DFT results

At the DFT (r2SCAN) level, YMn6Ge6 in P6/mmm shows a mean atomic volume of 14.5 Å^3/atom.